Simulation summary

[r²SCAN] Sr2OBr2 [Cmmm, orthorhombic]: theoretical band gap = 3.80 eV
[HSE06@PBE] InGa3Se3S [P3m1, trigonal], (0001) biaxial strain, ε = -1.2%: theoretical smallest direct gap = 1.786 eV
[r²SCAN] La4MgOS6 [P6_3mc, hexagonal], +1% uniaxial strain parallel to [0001] (remark: doubtful): mean electron mass = 3.72 m_e
[GGA-PBE] SnBiSbS4 [I-4m2, tetragonal]: volume = 25.8 Å³/atom
[GFN1-xTB (tight binding)] SiGe [R-3m], -2% biaxial strain in the (0001) plane: volume = 22.4 Å³/atom
[vdW-DF-cx] ScTaGe4 [F222], +1.6% uniaxial strain along [100]: density of states within about 0.2 eV of the Fermi level = 0.349 states/eV per atom
[rigid-ion Morse (force field)] BaSrTi2O6 (BST 50/50) [P4/mmm, tetragonal], (110) biaxial strain, ε = -1%: energy relative to the unstrained cell = 2.791 meV/atom, mean in-plane stress, positive in tension = -3.635 GPa
[GGA-PBEsol] BaSrRu2O6 [P4/mmm, tetragonal], (100) biaxial strain, ε = -0.5%: spin polarisation near the Fermi level = 5.60 %, energy relative to the unstrained cell = 0.925 meV/atom, mean in-plane stress, positive in tension = -1.869 GPa
[PBE+D3(BJ)] WSSe [R3m, rhombohedral]: lattice constant a = 3.220 Å, lattice constant c = 18.62 Å, density = 8.784 g/cm³, mean distance to the nearest neighbour = 2.453 Å, shortest distance from W to its first shell of neighbours = 2.413 Å, longest distance from W to its first shell of neighbours = 2.532 Å
[GGA-PBE] defect chalcopyrite CdAl2Te4 [I-4, tetragonal], -2% uniaxial strain parallel to [100]: energy relative to the unstrained cell = 1.160 meV/atom, uniaxial stress, positive in tension = -0.547 GPa
[rVV10] WMo3Te8 [Imm2], -1.6% biaxial strain in the (010) plane: volume = 26.0 Å³/atom
[GGA-PBEsol] LiMgGa2 [P2/m, monoclinic]: theoretical band gap = 0.00 eV
[GGA-PBE] δ′-NbN [P63/mmc]: density = 8.286 g/cm³, mean distance to the nearest neighbour = 2.213 Å, lattice constant a = 2.982 Å, lattice constant c = 5.564 Å, shortest distance from Nb to another atom = 2.213 Å; vs experiment: a = 2.968, c = 5.535 Å (δ', anti-NiAs type, nominal formula, NbNx); NbN (cubic, Fm-3m): density 8.47 g/cm³ (298 K)
[GGA-PBEsol] Cd3S2Se [Cm, monoclinic], (100) biaxial strain, ε = -2.25%: longest distance from Cd to its first shell of neighbours = 2.618 Å, strain normal to the (100) plane = 2.759 %
[GGA-PBEsol] Mg4Ta2S9 [P-3c1, trigonal] (remark: doubtful): mean electronic relative permittivity = 9.209, long-wavelength refractive index (mean over directions) = 3.035
[GGA-PBEsol] Zn2SSe [P3m1, trigonal], +1% uniaxial strain parallel to [0001]: lattice constant a = 3.876 Å, lattice constant c = 19.28 Å, density = 4.802 g/cm³, mean distance to the nearest neighbour = 2.369 Å, shortest distance from S to its first shell of neighbours = 2.326 Å, longest distance from S to its first shell of neighbours = 2.359 Å